crystal	space group	case	theory	ionization potential [eV]
monoclinic Cu2CdSiSeS3(0 0 1) slab	Cm	outermost layer half a layer of Cu, subsurface 2 S, from the bulk band edges	DFT (r2SCAN)	5.06